Formula, Space group, System, Method, Result
CaGa3, I4_1/amd, "wavelength: 633, thickness: 10", r2SCAN+rVV10, chroma C* 0.00; share of sunlight that a flat surface absorbs 41 %; transmittance of daylight through a film 10 nm thick 16 %; width of the hyperbolic range of photon energy 0.58 eV; contrast of the reflectance between polarisations at 633 nm 2 points
Cr2B3, Cmcm, "wavelength: 450, thickness: 10", PBEsol, chroma C* 3; share of sunlight that a flat surface absorbs 39 %; transmittance of daylight through a film 10 nm thick 28 %; width of the hyperbolic range of photon energy 0.00 eV; contrast of the reflectance between polarisations at 450 nm 14 points
CsThAu4, P6/mmm, "wavelength: 633, thickness: 10", r²SCAN, chroma C* 14; share of sunlight that a flat surface absorbs 49 %; transmittance of daylight through a film 10 nm thick 55 %; width of the hyperbolic range of photon energy 0.39 eV; contrast of the reflectance between polarisations at 633 nm 40 points
TlSb, Fm-3m, "wavelength: 633, thickness: 10", r²SCAN, chroma C* 1; share of sunlight that a flat surface absorbs 12 %; transmittance of daylight through a film 10 nm thick 21 %; width of the hyperbolic range of photon energy 0.00 eV; contrast of the reflectance between polarisations at 633 nm 0 points
Ga4Al6Sn, I4/mmm, "wavelength: 633, thickness: 10", PBE, chroma C* 0.00; share of sunlight that a flat surface absorbs 7 %; transmittance of daylight through a film 10 nm thick 10 %; width of the hyperbolic range of photon energy 0.00 eV; contrast of the reflectance between polarisations at 633 nm 1 points; mean absorption of a small sphere in water from 400 to 700 nm 2.0 μm² per μm³
InThSe, P4/nmm, "wavelength: 633, thickness: 10", r²SCAN, chroma C* 11; share of sunlight that a flat surface absorbs 49 %; transmittance of daylight through a film 10 nm thick 39 %; width of the hyperbolic range of photon energy 0.21 eV; contrast of the reflectance between polarisations at 633 nm 8 points
SrPt2Al2, I4/mmm, "wavelength: 633, thickness: 10", PBEsol, chroma C* 22; share of sunlight that a flat surface absorbs 31 %; transmittance of daylight through a film 10 nm thick 39 %; width of the hyperbolic range of photon energy 0.00 eV; contrast of the reflectance between polarisations at 633 nm 8 points
Lu2SnC, P63/mmc, "wavelength: 633, thickness: 10", r2SCAN+rVV10, chroma C* 6; share of sunlight that a flat surface absorbs 47 %; transmittance of daylight through a film 10 nm thick 36 %; width of the hyperbolic range of photon energy 0.61 eV; contrast of the reflectance between polarisations at 633 nm 31 points
BaYTe2, P6_3/mmc, "wavelength: 633, thickness: 200", PBEsol, chroma C* 13; share of sunlight that a flat surface absorbs 67 %; transmittance of daylight through a film 200 nm thick 8 %; width of the hyperbolic range of photon energy 0.00 eV; contrast of the reflectance between polarisations at 633 nm 6 points
Hf2NCl2, R-3m, "wavelength: 633, thickness: 10", r²SCAN, chroma C* 11; share of sunlight that a flat surface absorbs 48 %; share of daylight that a film 10 nm thick passes 67 %; width of the hyperbolic range of photon energy 1.21 eV
MgIn2, I41/amd, "wavelength: 633, thickness: 10", PBE, chroma C* 0.00; share of sunlight that a flat surface absorbs 10 %; share of daylight that a film 10 nm thick passes 18 %; width of the hyperbolic range of photon energy 0.00 eV
PtGaAl, F-43m, "wavelength: 633, thickness: 10", PBEsol, chroma C* 46; share of sunlight that a flat surface absorbs 22 %; transmittance of daylight through a film 10 nm thick 58 %; width of the hyperbolic range of photon energy 0.00 eV; contrast of the reflectance between polarisations at 633 nm 0 points; mean absorption of a small sphere in water from 400 to 700 nm 34.6 μm² per μm³
BaPdAl, P4/nmm, "wavelength: 633, thickness: 10", PBEsol, chroma C* 9; share of sunlight that a flat surface absorbs 34 %; transmittance of daylight through a film 10 nm thick 36 %; width of the hyperbolic range of photon energy 0.00 eV; contrast of the reflectance between polarisations at 633 nm 5 points
LuRuB2, Pnma, "wavelength: 633, thickness: 10", r²SCAN, chroma C* 10; share of sunlight that a flat surface absorbs 50 %; transmittance of daylight through a film 10 nm thick 23 %; width of the hyperbolic range of photon energy 0.00 eV; contrast of the reflectance between polarisations at 633 nm 5 points
ordered Mg0.6Hg0.4, P4/mbm, "wavelength: 250, thickness: 10", PBE, chroma C* 3; share of sunlight that a flat surface absorbs 16 %; share of daylight that a film 10 nm thick passes 20 %; width of the hyperbolic range of photon energy 0.00 eV
Ca2MgCd3, P63/mmc, "wavelength: 300, thickness: 10", PBEsol, chroma C* 18; share of sunlight that a flat surface absorbs 24 %; share of daylight that a film 10 nm thick passes 45 %; width of the hyperbolic range of photon energy 0.00 eV